Simulation summary

Q: What does r²SCAN with spin–orbit coupling give for C14H10Cl2N4 (#15)?
A: The valence-band spin splitting is 0.00 meV, the linear-in-k valence-band spin-splitting parameter is 0.00 eV Å, the conduction-band spin splitting is 0.00 meV and the CB spin-splitting coefficient α is 0.00 eV Å.

Task: estimate the r²SCAN+rVV10 result for Rb4SnBr6 (#167).
Answer: dNN(Sn–Br) 2.98 Å and dNN(Rb–Br) 3.38 Å